Simulation summary

## a-GaZnO (Ga:Zn = 5:1), O atom (bonded to 2 Ga and 1 Zn; to 3 Ga and 1 Zn without the defect; 3.19 Å from the defect) at interstitial H (charge +1; as a hydroxyl; nearest metals Ga at 2.4 Å, Ga at 2.4 Å, Ga at 2.6 Å, Zn at 2.7 Å and Zn at 3.1 Å)
r²SCAN results
remark: such values missed their lab check; a learned potential made the glass
oxygen-17 quadrupolar coupling C_Q: 4.37 MHz
asymmetry ηQ of the quadrupole coupling tensor: 0.37

## amorphous In-Ga-Zn oxide (In:Ga:Zn = 1:4:1), O atom (bonded to 1 In and 2 Ga; 3.99 Å from the defect) at an O vacancy holding two H (charge +2; as one H on metal and a hydroxyl; the missing O was bonded to 3 Ga; nearest metals Ga at 1.5 Å, Zn at 2.9 Å, Ga at 3.0 Å, Ga at 3.0 Å and Ga at 3.0 Å)
r²SCAN results
remark: such values missed their lab check; a learned potential made the glass; includes a lasting rearrangement of the glass; the sign means little, as η is near 1
oxygen-17 quadrupolar coupling C_Q: 5.44 MHz
asymmetry ηQ of the quadrupole coupling tensor: 0.97

## a-InGaZnO (In:Ga:Zn = 10:1:1), O atom (bonded to 4 In at 2.10 to 2.29 Å), quenched structure 7, no defects
LAK on r²SCAN geometries results
remark: such values missed their lab check; a learned potential made the glass
oxygen-17 quadrupolar coupling C_Q: 1.51 MHz

## a-InZnO (In:Zn = 2:1), O atom (bonded to 2 In and 1 Zn at 1.89 to 2.21 Å), quenched structure 6, no defects
r²SCAN with semicore states results
remark: such values missed their lab check; a learned potential made the glass
oxygen-17 quadrupolar coupling C_Q: 4.51 MHz

## amorphous Ga-Zn oxide (Ga:Zn = 2:1), O atom (bonded to 1 Ga and 2 Zn; 2.80 Å from the defect) at an O vacancy (charge 0; the missing O was bonded to 2 Ga and 1 Zn; nearest metals Zn at 1.5 Å, Ga at 1.6 Å, Ga at 1.8 Å, Ga at 3.1 Å and Ga at 3.3 Å)
r²SCAN results
remark: such values missed their lab check; a learned potential made the glass
oxygen-17 quadrupolar coupling C_Q: 5.22 MHz
asymmetry ηQ of the quadrupole coupling tensor: 0.85

## a-InGaO (In:Ga = 1:5), O atom (bonded to 1 In and 1 Ga at 1.79 to 2.06 Å), quenched structure 4, no defects
r²SCAN with semicore states results
remark: such values missed their lab check; a learned potential made the glass
oxygen-17 quadrupolar coupling C_Q: 5.55 MHz

## a-InGaZnO (In:Ga:Zn = 1:3:2), O atom (bonded to 1 In and 2 Zn; 3.46 Å from the defect) at interstitial H (charge -1; as a hydroxyl; nearest metals Zn at 2.6 Å, Zn at 2.7 Å, Ga at 2.7 Å, In at 2.8 Å and Ga at 2.9 Å)
HSE06 on r²SCAN geometries results
remark: such values missed their lab check; a learned potential made the glass; metals trap two of the electrons, and in HSE06 such forms are almost never as stable as charge +1
oxygen-17 quadrupolar coupling C_Q: 5.20 MHz

## amorphous In-Ga-Zn oxide (In:Ga:Zn = 2:3:1), O atom (bonded to 3 In at 2.05 to 2.13 Å), defect-free, quenched sample 5
r²SCAN with semicore states results
remark: such values missed their lab check; a learned potential made the glass
oxygen-17 quadrupolar coupling C_Q: 5.12 MHz